## Li2TaNbO4 [#164], 2 + 2 superlattice
WC results
CBM effective mass: 2.27 m₀

## ZrPtAg [#107], on the lattice of TiPtAg
HSE06 hybrid DFT results
density of states within about 0.2 eV of the Fermi energy: 0.278 states/eV per atom
mean Fermi speed: 6.934 10⁵ m/s

## Na2LiInCl6 [#146]
r2SCAN meta-GGA results
ρ: 2.510 g/cm³
average nearest-neighbor distance: 2.564 angstrom
lattice parameter a: 6.606 angstrom
c-axis length: 19.98 angstrom
avg. distance from Cl to its 4 NNs: 2.687 angstrom

## ZnAgRhH6 [#216]
sX-LDA results
computed minimum direct band gap: 3.232 eV

## HgCd4SSe4 [#160], on the lattice of HgZn4SSe4
r2SCAN meta-GGA results
wavenumber of the lowest-lying optical phonon at the Brillouin zone centre (negative if imaginary): -32.51 1/cm

## SrPdCd [#187]
r2SCAN meta-GGA results
ρ × λ parallel to the c axis: 22.54 10⁻¹⁶ Ω m²

## CsGeSbI6 [P312]
DFT-LDA results
remark: doubtful: it relaxed to a cell whose proportions differ from the given one's by over 8%
volume per atom: 44.3 Å³ per atom

## L12 PtNi3 [Pm-3m], +0.5% biaxial strain in the (001) plane
PET-OMat-S (machine-learned potential) results
total energy per atom referenced to zero strain: 0.475 meV/atom
mean in-plane stress (negative in compression): 1.244 GPa

## PbNb2O6 [#12], +3% biaxial strain in the (001) plane
r2SCAN meta-GGA results
wavenumber of the lowest-lying optical phonon at the Brillouin zone centre (negative if imaginary): 44.40 1/cm

## LiCa2BiO [#123]
r²SCAN50 results
computed minimum direct band gap: 3.093 eV

## YZrB4 [#191], 1 + 1 superlattice
GGA-PBEsol results
bulk elastic modulus: 208 GPa

## NbMo2CN2 [#38]
r2SCAN meta-GGA results
formation enthalpy: -0.71 eV per atom

## Ba2YSbO6 [#225], on the lattice of Ba2ScSbO6
HSE06 hybrid DFT results
computed minimum direct band gap: 6.444 eV

## WInO4 [#65], +3% biaxial strain in the (001) plane, other dimensions held
TPSS results
computed band-gap energy: 0.00 eV

## Ta4VC2N3 [#156]
PBEsol+SOC results
density of states within about 0.2 eV of the Fermi energy: 0.483 states/eV per atom

## V8Pd [#139]
PET-OMAD-S (machine-learned potential) results
wavenumber of the lowest-lying optical phonon at the Brillouin zone centre (negative if imaginary): 127.2 1/cm

## MgCdZnS3 [#156]
rVV10 results
CBM effective mass: 0.17 m₀

## P [#38], +1% biaxial strain in the (001) plane
r²SCAN+D3(BJ) results
lattice parameter a: 3.273 angstrom
lattice constant b: 10.04 angstrom
c-axis length: 7.803 angstrom
ρ: 2.407 g/cm³
average nearest-neighbor distance: 2.176 angstrom
shortest P–X distance (X in the first shell): 2.141 angstrom
measured: unstrained P (P4 molecular solid): density = 1.82 g/cm³ (298 K)

## LaWN2 [#123]
vdW-DF-C09 results
formation enthalpy: -1.50 eV per atom

## WMo2O8 [P-3m1]
r2SCAN meta-GGA results
remark: doubtful: it includes the strain energy of another functional's geometry
formation enthalpy: -2.07 eV per atom

## CaS3 [#41], -0.75% biaxial strain in the (001) plane
PBE0 results
computed band-gap energy: 2.60 eV

## Cd2MgZn3Te6 [#1]
r2SCAN meta-GGA results
CBM effective mass: 0.12 m₀

## Ti3Rh2Pt [#123]
r2SCAN meta-GGA results
ρ: 10.08 g/cm³
average nearest-neighbor distance: 2.690 angstrom
lattice parameter a: 2.901 angstrom
c-axis length: 10.65 angstrom
Ti-site bond length averaged over the 8 nearest neighbours: 2.714 angstrom

## B4AsP3 [#8]
r2SCAN meta-GGA results
formation enthalpy: -0.37 eV per atom